First-principles data

Sr2MgRh2 in Immm
functional: DFT (r2SCAN)
cell volume per atom: 23.9 Å^3/atom

ZrTi6Mo2 in P-3m1
functional: DFT (r2SCAN)
cell volume per atom: 17.4 Å^3/atom

ZrCo2Ga3 in Cmcm
functional: DFT (r2SCAN)
cell volume per atom: 14.6 Å^3/atom

Pt4Cu2In2B in I4/mmm
functional: DFT (r2SCAN)
cell volume per atom: 14.8 Å^3/atom

CsKLi2Se2 in P4mm
functional: r2SCAN+rVV10
cell volume per atom: 26.8 Å^3/atom

Tl2GeIBr3 in I4mm
functional: r2SCAN+rVV10
cell volume per atom: 34.8 Å^3/atom

Ba2AuGa7 in P4mm
functional: DFT (r2SCAN)
cell volume per atom: 22.5 Å^3/atom

Nb14RhIr in Cmmm
functional: DFT (r2SCAN)
cell volume per atom: 17.4 Å^3/atom

Y10Sb3Se7 in C2/m
functional: r2SCAN+rVV10
cell volume per atom: 25.4 Å^3/atom

C14H10Cl4 in P2_1
functional: r2SCAN+rVV10
cell volume per atom: 11.7 Å^3/atom

BaSrZn2In2 in P-3m1
functional: DFT (r2SCAN)
cell volume per atom: 29.0 Å^3/atom

AcNi3Cu2 in P6/mmm
functional: DFT (r2SCAN)
cell volume per atom: 15.1 Å^3/atom

Y3NbAl8 in R3m
functional: DFT (r2SCAN)
cell volume per atom: 19.0 Å^3/atom

Eu3MgTa2O9 in P-3m1
functional: DFT (r2SCAN)
cell volume per atom: 12.8 Å^3/atom

Tl2Cu2MnTe4 in C2/m
functional: r2SCAN+rVV10
cell volume per atom: 26.2 Å^3/atom

Pt2SnSi2 in P6_3/mmc
functional: DFT (r2SCAN)
cell volume per atom: 17.6 Å^3/atom